| crystal | space group | method | average volume per atom [Å^3/atom] |
|---|---|---|---|
| SrMgPd2Cd | I-4m2 | PET-MAD-S 1.6 (machine-learned potential) | 22.2 |